{"formula": "tetragonal Ru4 Sc3 V1", "sg": "P4/mmm, #123", "case": "(110) surface plane, t_film = 10.9 Å", "xc": "GAM", "DOS near E_F (about ±0.2 eV) [states/eV per atom]": 0.702}
{"formula": "tetragonal La3 Zn2", "sg": "I4/mmm, #139", "case": "(001) surface plane, t_film = 9.5 Å", "xc": "r2SCAN+SOC", "DOS near E_F (about ±0.2 eV) [states/eV per atom]": 0.936}
{"formula": "rhombohedral Pd3 S2", "sg": "R32, #155", "case": "(10-11) surface plane, t_film = 8.7 Å", "xc": "r2SCAN+SOC", "DOS near E_F (about ±0.2 eV) [states/eV per atom]": 0.448}
{"formula": "monoclinic ordered Cd0.8Hg0.2O", "sg": "C2/m, #12", "case": "(100) surface plane, t_film = 14.4 Å", "xc": "LDA", "DOS near E_F (about ±0.2 eV) [states/eV per atom]": 0.131}
{"formula": "tetragonal B1 C1 Co1 Zr1", "sg": "P4/nmm, #129", "case": "(100) surface plane, t_film = 10.1 Å", "xc": "optB86b-vdW", "DOS near E_F (about ±0.2 eV) [states/eV per atom]": 0.504}
{"formula": "orthorhombic Ga1 Ru2 V2", "sg": "Cmcm, #63", "case": "(010) surface plane, t_film = 10.6 Å", "xc": "LDA", "DOS near E_F (about ±0.2 eV) [states/eV per atom]": 1.092}
{"formula": "Ga1 Pt1 Si1", "case": "thin film exposing the (101) face, ≈10-Å-thick layer with the outermost Ga substituted by Sn, indices in the ordered crystal's lattice basis", "xc": "r2SCAN", "remark": "doubtful", "DOS near E_F (about ±0.2 eV) [states/eV per atom]": 0.247}
{"formula": "Ba1 Ga2 Pt2", "case": "thin film exposing the (100) face, ~9 Å thick, outermost Ga replaced by Sn", "xc": "HSE06", "DOS near E_F (about ±0.2 eV) [states/eV per atom]": 0.469}